* Ag2InAlSe4 in #82: DFT (PBE) calculated bandgap 0.54 eV
* CaHfIrZn in #216, neutral Ca on the Zn site (Ca(Zn)), 32-atom cell, from the pure elements: DFT (PBE) (remark: doubtful: it includes the strain energy of another functional's geometry) E_form 2.02 eV
* SrCaH4 in #31, (100) slab, 3.7 Å film: optB88-vdW VBM depth below vacuum 5.15 eV
* Al3SbAs2 in Imm2, Se substituting for Sb, 1 in 5: PET-MAD-S 1.6 (machine-learned potential) substitution energy E_sub -1.10 eV